Simulation summary

Formula	Symmetry	System	Functional	CBM depth below vacuum [eV]	experiment
cinnabar cadmium telluride(10-10) surface	-	film 17.0 angstroms in thickness	HSE06@PBE	3.76	CdTe (F-43m): electron affinity = 4.28 eV (p-type)
Cd3SeTe2(1 0 0) surface	No. 119	film 4.5 angstroms in thickness	PBE+D3(BJ)	3.55	-